| crystal | space group | method | calculated band gap [eV] |
|---|---|---|---|
| Zr3SnO8 | R-3 | HSE06@PBE | 5.4 |